First-principles data

According to DFT-r2SCAN, orthorhombic ScIrSi (space group Pnma) has a B_0 of 181 GPa.

According to DFT-r2SCAN, hexagonal La₃Pt₂CuIn₃ (space group P-62m) has a B_0 of 84 GPa.

According to DFT-r2SCAN, orthorhombic Pd₃AuO₆ (space group Cmmm) has a B_0 of 186 GPa.

At the DFT-r2SCAN level, Zr2V3Rh (space group R-3m) shows a B_0 of 173 GPa.

According to DFT-r2SCAN, cubic NdTl₃ (space group Pm-3m) has a B_0 of 53 GPa.

According to r²SCAN+U, Ca2TaVO6 (space group P-1) has a B_0 of 176 GPa.

At the DFT-r2SCAN level, Ti2Ir2In (space group P4/mbm) shows a B_0 of 186 GPa.

According to DFT-r2SCAN, rhombohedral Ni₄Al₃Ge (space group R3) has a B_0 of 171 GPa.

According to r²SCAN+rVV10, AuPS2 (space group Cm) has a B_0 of 36 GPa.

According to DFT-r2SCAN, FeCoP4 (space group P2/m) has a B_0 of 173 GPa.

According to DFT-r2SCAN, tetragonal WNi₆Ag (space group P4/mmm) has a B_0 of 216 GPa.

At the DFT-r2SCAN level, monoclinic Ca₃Ga₂Sn₄ (space group C2/m) shows a B_0 of 44 GPa.

At the r²SCAN+rVV10 level, orthorhombic BaZnGeSe₄ (space group Ama2) shows a B_0 of 32 GPa.

At the DFT-r2SCAN level, monoclinic Ba₄Sr₃Ca₄ (space group C2/m) shows a B_0 of 11 GPa.

At the DFT-r2SCAN level, Y2Ni4CuAs3 (space group P-4m2) shows a B_0 of 140 GPa.

At the DFT-r2SCAN level, monoclinic Ti₂O(PO₄)₂ (space group C2/m) shows a B_0 of 104 GPa.